Computed values

formula & symmetry & case & experiment & method & remark & result \\
\hline
bismuth tungsten oxide Bi$_{6}$WO$_{12}$ & R$\bar{3}$, No. 148 & [1$\bar{1}$00]–[11$\bar{2}$0] shear strain: +1.5% & - & HSE & - & theoretical smallest direct gap 3.659 eV \\
Cd3ZnS4 & P-4m2 & - & - & GW (G₀W₀@PBEsol) & - & theoretical smallest direct gap 2.035 eV \\
ordered Cd$_{0.25}$Zn$_{0.75}$S$_{0.25}$Se$_{0.75}$ & Cm, No. 8 & - & - & HSE & - & theoretical smallest direct gap 2.136 eV \\
ZrPtSSe3 & Pm & on the lattice of TiPtSSe3 & - & HSE06+D3(BJ) & - & theoretical smallest direct gap 0.773 eV \\
B3 beryllium telluride & - & -1.5% uniaxial deformation along [110] & unstrained BeTe (F-43m): smallest direct gap = 4.1 eV (298 K) & GGA-PBEsol & - & theoretical smallest direct gap 3.422 eV \\
CdGePAs & I2$_{1}$2$_{1}$2$_{1}$, No. 24 & - & - & LC-ωPBE & - & theoretical smallest direct gap 5.495 eV \\
potassium sodium titanium telluride K$_{2}$Na$_{2}$TiTe$_{4}$ & C222, No. 21 & - & - & HISS & - & theoretical smallest direct gap 2.543 eV \\
high-cristobalite aluminum orthophosphate & - & - & - & HSE & - & theoretical smallest direct gap 7.164 eV \\
TiSi2C3 & P3m1 & at 5 GPa & - & HSE & - & theoretical smallest direct gap 1.835 eV \\
ZnSiPSb & Cc, No. 9 & -0.75% biaxial strain parallel to (001) & - & r²SCAN & - & theoretical smallest direct gap 1.184 eV \\
RuPSe & P21/c & +2.25% biaxial strain in the (001) plane & - & MN12-SX & - & theoretical smallest direct gap 1.508 eV \\
barium calcium fluoride BaCa$_{2}$F$_{6}$ & Immm, No. 71 & - & - & DD-r2SCANH & - & theoretical smallest direct gap 12.10 eV \\
ordered Cd$_{0.25}$Zn$_{0.75}$Se$_{0.5}$Te$_{0.5}$ & R3m, No. 160 & uniaxially strained by +2.25% along [11$\bar{2}$0], zero transverse strain & - & DSH & - & theoretical smallest direct gap 1.148 eV \\
Ca$_{3}$GeO$_{5}$ & P$\bar{4}$3m, No. 215 & in the unit cell of Sr$_{3}$GeO$_{5}$ & - & BLYP & - & theoretical smallest direct gap 2.201 eV \\
rubidium potassium cadmium telluride RbKCdTe$_{2}$ & I$\bar{4}$m2, No. 119 & - & - & GGA-PBEsol & - & theoretical smallest direct gap 0.522 eV \\
ordered Ge$_{0.75}$Si$_{0.25}$ & P$\bar{3}$m1, No. 164 & - & - & GGA-PBEsol & doubtful: the gap is so narrow that the bands may be crossed or inverted & theoretical smallest direct gap 0.208 eV \\
ordered Sc$_{0.75}$Al$_{0.25}$N & Cmmm, No. 65 & -1% biaxial strain parallel to (001) & - & HSE & - & theoretical smallest direct gap 1.236 eV \\
gallium aluminum nitride Ga$_{4}$Al$_{3}$N$_{7}$ & R3m, No. 160 & - & - & r²SCAN & - & theoretical smallest direct gap 2.766 eV \\
BeSe (beryllium selenide) & P4$_{2}$/mnm, No. 136 & +1% uniaxial deformation along [001] & unstrained BeSe (zincblende, F-43m): smallest direct gap = 5.5 eV (direct gap at zone centre) & HSE & - & theoretical smallest direct gap 4.171 eV; energy relative to the unstrained cell 0.750 meV/atom; uniaxial stress, positive in tension 1.393 GPa \\
ordered Cs$_{2}$PtSTe$_{0.5}$Se$_{0.5}$ & Cm, No. 8 & - & - & revPBE0+SOC & - & theoretical smallest direct gap 3.090 eV \\
rock-salt GaN & Fm-3m & -1% uniaxial strain along [001] & unstrained GaN (hexagonal, P63mc): band gap = 3.4 eV & sX-LDA & - & theoretical smallest direct gap 3.631 eV \\
Al$_{6}$P$_{2}$As$_{3}$Sb & Pmm2, No. 25 & - & - & r2SCAN+rVV10 & - & theoretical smallest direct gap 0.906 eV \\
CaK$_{2}$H$_{3}$F & Immm, No. 71 & +1% equibiaxial strain in (001), other strain components zero & - & DD-r2SCANH & - & theoretical smallest direct gap 6.499 eV \\
CuC$_{2}$N$_{3}$ (copper(I) dicyanamide) & Cmcm, No. 63 & -2% biaxial strain parallel to (001) & - & TPSS & - & theoretical smallest direct gap 2.618 eV \\
Zn$_{5}$MgS$_{4}$Se$_{2}$ & P3m1, No. 156 & - & - & r²SCAN & - & theoretical smallest direct gap 2.196 eV \\
chalcopyrite lithium indium telluride & - & - & band gap = 1.46 eV (chalcopyrite) & HSE & - & theoretical smallest direct gap 2.261 eV \\
SrAl$_{4}$O$_{7}$ (strontium dialuminate) & C2/c, No. 15 & +1% uniaxial deformation along [010] & SrAl4O7 (C2/c): optical gap = 5.11 eV (powder, doped with 15% Dy3+, combustion synthesis, UV absorption) & DD-r2SCANH & - & theoretical smallest direct gap 7.673 eV \\
Ga$_{2}$B$_{2}$P$_{3}$Sb & R3m, No. 160 & - & - & HSE & - & theoretical smallest direct gap 1.263 eV \\
potassium lithium selenide KLiSe & P$\bar{6}$m2, No. 187 & in the unit cell of KLiS & - & DSH & - & theoretical smallest direct gap 4.425 eV \\
ordered Cd$_{2}$PbSe$_{2.5}$Te$_{0.5}$ & P3m1, No. 156 & 0.5 GPa & - & mBEEF & - & theoretical smallest direct gap 0.764 eV \\
Rb2CuBi & Cmcm & - & - & DD-PBE0 & - & theoretical smallest direct gap 1.389 eV \\
ZnTiF$_{6}$ (zinc hexafluorotitanate) & Fm$\bar{3}$m, No. 225 & - & - & HSE & - & theoretical smallest direct gap 6.865 eV \\